F impurity at the (112̄4) symmetric tilt boundary with [11̄00] tilt axis in hexagonal close-packed Ru, solute at the most compressed Ru site of the GB, 1 atom per 0.65 nm²
functional: r²SCAN
remark: this method missed its lab check
solute segregation energy, referenced to a substitutional site in bulk Ru (negative values favour segregation): -0.68 eV